When the Ir<sub>i</sub> defect in diamond cubic Si (charge 0, spin 1/2, about Cs symmetry, nucleus: Si with 1 Ir at 2.33 Å and 4 Si at 2.33 to 2.60 Å, with the most spin) is calculated with DD-PBE0 on HSE06 geometries (remark: the isotropic part lacks core polarization), the ²⁹Si isotropic hyperfine coupling constant is -18.0 MHz and the anisotropic ²⁹Si hyperfine constant b (A∥ = a + 2b) is -21.2 MHz.